Computed values

With TASK on r2SCAN geometries, we obtain for Cd-doped AlSb (F-43m, 5.4×10²⁰ cm⁻³, 3.12% of Al sites substituted) (ordered neutral dopants, r2SCAN+rVV10 lattice parameters of the pristine host, spin-orbit coupling neglected) (remark: not checked against measurements) a band velocity at E_F normalised to the undoped value after correction for band folding by the dopant array of 0.97, a spectral weight retained by the unfolded band at E_F of 80 %, a Cd character of the band at the Fermi surface of 3.5 % and a replaced-atom character of the undoped band at the Fermi surface of 0.4 %.
With TASK on r2SCAN geometries, we obtain for c-SrTiO3:Cl (Pm-3m) with Cl_O on 2.08% of O sites, 1.0×10²¹ cm⁻³ (periodic charge-neutral doping, pristine r2SCAN lattice constants, SOC not included) (remark: not checked against measurements; forms that distort the whole host were lower) a band velocity at E_F normalised to the undoped value after correction for band folding by the dopant array of 0.99, a spectral weight retained by the unfolded band at E_F of 95 %, a Cl character of the band at the Fermi surface of 0.1 % and a replaced-atom character of the undoped band at the Fermi surface of 0.0 %.
Calculations on ZnO (P63mc) with Ge on 2.78% of the Zn sites (1.2×10²¹ cm⁻³) (periodic array of neutral dopants, at the undoped r2SCAN lattice, site symmetry 3m, no spin-orbit coupling) with TASK on r2SCAN geometries (remark: not checked against measurements; another form is close in energy, and other methods may prefer it) yield a band velocity at E_F normalised to the undoped value after correction for band folding by the dopant array of 0.99, a spectral weight retained by the unfolded band at E_F of 89 %, a Ge character of the band at the Fermi surface of 4.9 % and a replaced-atom character of the undoped band at the Fermi surface of 1.2 %.
With r2SCAN, we obtain for crystalline Si3Ge (P-4m2) with 1.9×10²⁰ cm⁻³ of Ga impurities at 0.521% Si-site occupancy (ordered-alloy crystal, periodically repeated neutral dopant, C2v site next to 2 Si and 2 Ge, fixed undoped r2SCAN cell, no spin–orbit coupling) (remark: not checked against measurements; another form is close in energy, and other methods may prefer it) a band velocity at E_F normalised to the undoped value after correction for band folding by the dopant array of 0.98, a spectral weight retained by the unfolded band at E_F of 80 %, a Ga character of the band at the Fermi surface of 2.8 % and a replaced-atom character of the undoped band at the Fermi surface of 0.3 %.
Calculations on crystalline InAlP2 (P-4m2) with 6.8×10²⁰ cm⁻³ of Mg impurities at 6.25% Al-site occupancy (chemically ordered alloy, periodic neutral impurities, r2SCAN lattice of the undoped host, spin-orbit coupling neglected) with TASK on r2SCAN geometries (remark: not checked against measurements) yield a band velocity at E_F normalised to the undoped value after correction for band folding by the dopant array of 0.97, a spectral weight retained by the unfolded band at E_F of 93 %, a Mg character of the band at the Fermi surface of 0.4 % and a replaced-atom character of the undoped band at the Fermi surface of 0.3 %.
Calculations on α-phase Ga2O3 (space group R-3c) with 4.17% of the O atoms replaced by F (2.6×10²¹ cm⁻³) (periodic charge-neutral doping, pristine r2SCAN lattice constants, SOC not included) with r2SCAN (remark: not checked against measurements) yield a band velocity at E_F normalised to the undoped value after correction for band folding by the dopant array of 1, a spectral weight retained by the unfolded band at E_F of 97 %, a F character of the band at the Fermi surface of 1.5 % and a replaced-atom character of the undoped band at the Fermi surface of 2.1 %.
With r2SCAN, we obtain for GaAs (F-43m) with Sb on 3.12% of the As sites (6.9×10²⁰ cm⁻³) (periodic array of neutral dopants, at the undoped r2SCAN lattice, no spin-orbit coupling) (remark: not checked against measurements) a ratio of doped to pristine conduction band velocity where E_F would lie with one electron per dopant, corrected for the array's zone folding of 1, a conduction-band spectral weight after unfolding, at the energy one electron per impurity atom would reach of 98 %, a Sb-projected weight of the conduction band at the E_F expected for one electron per dopant of 1.0 % and a site-projected conduction-band weight (replaced atom, before doping, at the level reached with one electron per dopant) of 1.2 %.
With r2SCAN on r2SCAN+rVV10 geometries, we obtain for 2H-MoTe2 (P63/mmc) with Br on 1.56% of the Te sites (4.1×10²⁰ cm⁻³) (bulk layered crystal, periodic array of neutral dopants, at the undoped r2SCAN+rVV10 lattice, site symmetry 3m, no spin-orbit coupling) (remark: not checked against measurements; another form is close in energy, and other methods may prefer it) a band velocity at E_F normalised to the undoped value after correction for band folding by the dopant array of 0.94, a spectral weight retained by the unfolded band at E_F of 89 %, a Br character of the band at the Fermi surface of 1.2 % and a replaced-atom character of the undoped band at the Fermi surface of 0.4 %.